First-principles data

ordered W0.5Mo0.5O3, freestanding sheet, biaxial in-plane strain ε = +1.6% by HSE06 -> calculated lowest direct band-gap energy E_dir 4.088 eV, harmonic mean of the directional hole effective masses 1.148 m_0, strain energy 4.651 meV per atom, mean in-plane 2D stress (positive = tensile) 2.879 N/m